DFT results

face-centered cubic Ti(1 1 0) surface, 17.2 Å slab by SevenNet-l3i5 (machine-learned potential) => surface energy 1.36 J/m2; vs lab value: Ti (phase not stated): mean surface energy 1.69 J/m² (at melting point)